Calculated properties

- C15 HfFe2 (space group Fd-3m), Mn replacing Fe, 1 in 16: r2SCAN DOS within ~0.4 eV of EF 0.467 states/eV per atom, spin polarization near the Fermi level 2.35 %, net spin magnetisation per cell 29.29 μ_B, largest atomic spin magnetic moment 2.694 μ_B
- trigonal Ti2CN (space group P-3m1), Hf replacing Ti, 12.5% Hf: PBE DOS within ~0.4 eV of EF 0.399 states/eV per atom
- orthorhombic Ag2S (space group Cmcm): r²SCAN+D3(BJ)-ATM computed VBM–CBM gap 1.13 eV [lab value: Ag2S (α, P21/c): band gap 0.9 eV (bulk, approximate value)]
- wurtzite Si0.5Ge0.5 (space group P63mc), (11-20) slab, 7.9 Å film, hydrogen-capped: PBE ionisation energy 4.81 eV
- Sr2HfTiO6 (space group I4/m), neutral O vacancy (4-fold site), 30-atom cell, from the pure elements: MACE-MPA-0 (machine-learned potential) defect formation enthalpy ΔHf 5.88 eV
- AlN (space group Fm-3m), (110) surface, 5.7 Å film: HSEsol ionisation energy 5.44 eV [lab value: AlN (P63mc): ionisation energy 9.5 eV (air-exposed epitaxial film, unchanged after sputter and anneal, synchrotron ARUPS)]
- zeta′-Au5Sn (space group R32), Zn replacing Sn, 1 in 4: LDA (remark: doubtful) energy of substitution 0.06 eV
- orthorhombic TiPtSi (space group Pnma), (010) slab, 9.4 Å film: PW91 electron work function 4.68 eV
- cuprite-type Ag2O, (111) slab, 10.7 Å film: vdW-DF-C09 (remark: doubtful: it includes the strain energy of another functional's geometry) surface formation energy 0.79 J/m2
- monoclinic CdSnI3Br (space group Cm): LDA conduction-band effective mass 0.54 mₑ
- CuO (space group P42/mmc), (101) surface, 5.1 Å film: PBE average nearest-neighbor distance ⟨dNN⟩ 1.862 Å, film thickness t from the outermost nuclear positions 3.575 Å, minimum distance between any two atoms 1.835 Å
- NbAs (space group P-6m2), W substituting for Nb, 1 in 18: PET-MAD-S 1.6 (machine-learned potential) energy of substitution 1.68 eV
- orthorhombic Cu2GeSe3, (010) slab, 17.8 Å film: r2SCAN (remark: doubtful) DOS within ~0.2 eV of EF 0.135 states/eV per atom
- Sb2S3 (space group Pnma), sheet, 1 layer: PBE+D3(BJ) electron affinity (EA) 4.21 eV
- tetragonal Ga3SbS4 (space group I4/mmm): SevenNet-0 (machine-learned potential) lowest optical-branch frequency at the BZ center (negative for an imaginary mode) -127.3 1/cm
- trigonal ZnSiN2 (space group P3m1), (11-20) slab, 13.8 Å film: r²SCAN+D3(BJ) electron affinity (EA) 3.73 eV
- hcp In, (0001) slab, 13.2 Å film: r2SCAN surface formation energy 0.39 J/m2 [lab value: In (I4/mmm): mean surface energy 0.63 J/m² (generally measured just below the melting point)]
- As2Sb2Br3Cl3I6, sheet: revPBE (remark: doubtful) electron affinity (EA) 3.83 eV
- Sn4S6TeSe (space group Pm): PBE+D3(BJ) average volume per atom 24.3 A^3/atom
- monoclinic ordered W0.5Mo0.5O3 (space group Pm), 2D form, 2 layers: optB86b-vdW (remark: doubtful) electron affinity (EA) 8.15 eV
- InAl4Sb5 (space group R3m), (11-20) surface, 6.6 Å film: LDA electron affinity (EA) 4.99 eV
- W3Ge2Si4, (100) surface slab, about 12 Å thick ({112} on the underlying tetragonal axes), with V for the outermost Si: revPBE electron work function 3.67 eV
- HfO2 (space group P42/nmc), neutral O vacancy, 24-atom cell, Hf-rich: PET-OMat-S (machine-learned potential) defect formation enthalpy ΔHf 0.94 eV
- K4ZnAsP (space group R3m): PBE0@PBE computed VBM–CBM gap 2.05 eV
- hexagonal ordered Sn0.5Ge0.5 (space group P63mc): PBEsol lattice constant a 4.309 Å, length of lattice vector c 7.090 Å
- rhombohedral ordered GaTe0.5Se0.5 (space group R-3m), (11-20) slab, 7.9 Å film: PBE+D3(BJ) electron work function 4.54 eV
- rhombohedral Co2Ni2Cu (space group R-3m), (10-11) slab, 8.5 Å film: r²SCAN+rVV10 total magnetic moment per atom 1.04 Bohr magnetons per atom
- Al2Cu (space group P-3m1), (10-10) surface, 7.5 Å film: PBEsol electron work function 4.05 eV
- rhombohedral ordered Cd0.75Hg0.25S0.25Te0.75 (space group R3m): r2SCAN average volume per atom 32.6 A^3/atom
- hexagonal MgIn2TiN4 (space group P-6m2): PBE0 computed max. energy gap near EF 2.071 eV, computed HOMO-LUMO energy gap ΔEHL 2.071 eV
- orthorhombic ordered Sc0.8Al0.2N (space group Immm): RPBE (remark: doubtful: it includes the strain energy of another functional's geometry) formation energy per atom -1.75 eV/atom
- theophrastite (H2NiO2), 2D form, 3 layers: HSE06 electron affinity (EA) 1.11 eV